First-principles data

Na2AlBO4 [I-4] by AFQMC on the volume (against r²SCAN) -> correction by AFQMC to the volume 0.3 %
CsK2Sb (cesium potassium antimonide) [Fm-3m] by AFQMC on the volume (against r²SCAN+rVV10) -> correction by AFQMC to the volume -0.1 %
CuZn2AlTe4 (copper zinc aluminum telluride) [I-42m] by AFQMC on the volume (against r²SCAN) -> correction by AFQMC to the volume -0.5 %